Computed values

With DFT-r2SCAN, we obtain for YZn2 (space group Imma, orthorhombic) a calculated band gap of 0.00 eV.
Calculations on ordered Ba0.5Sr1.5GaNbO6 (space group Ibam, orthorhombic) with DFT-r2SCAN yield a calculated band gap of 3.79 eV.
Calculations on F8TeXe (space group R-3, rhombohedral) with DD-r²SCANH with spin-orbit coupling yield a calculated band gap of 8.00 eV.
Calculations on CaO12Sn3Ti4 (space group Pmmn, orthorhombic) with DFT-HSE06 yield a calculated band gap of 2.45 eV.